crystal	symmetry	case	method	remark	highest Γ-point phonon frequency [1/cm]
Cl1 F1 Sn1	No. 129	-	DFT-PBEsol	without LO-TO splitting	281
LaYS3	P3m1	+1.2% uniaxial strain along [0001]	DFT-PBE	without LO-TO splitting	280
α-LiAlO2	R-3m	+1.6% uniaxial strain along [1-100]	DFT-PBE	without LO-TO splitting	696
Cd5 S1 Se5 Zn1	No. 6	-	SevenNet-l3i5 (machine-learned potential)	without LO-TO splitting	248